formula & symmetry & method & formation energy [eV/atom] \\
\hline
Rb₂BiNpSe₄ & #10 & r2SCAN+rVV10 & -1.36 \\
C₆H₁₈Cl₂N₂O₂ & #2 & r2SCAN+rVV10 & -0.43 \\
BaSc₂Ge₃O₁₀ & #11 & r2SCAN & -2.70 \\
Y5Sb4Te & Immm & r2SCAN+rVV10 & -1.47 \\
Zr11Co4Zn9 & Cmmm & r2SCAN & -0.33 \\
LiScSiO4 & Pnma & r2SCAN & -3.23 \\
MnPd5Ag2 & I4/mmm & r2SCAN & -0.21 \\
LaRuPtGe₂ & #129 & r2SCAN & -0.89 \\
YSc₃Ni₂ & #12 & r2SCAN & -0.22 \\
CsSrTaSe4 & P21/m & r2SCAN+rVV10 & -1.51 \\
C15H18ClF2NO & C2 & r2SCAN+rVV10 & -0.24 \\
Co₂AlSi & #123 & r2SCAN & -0.51 \\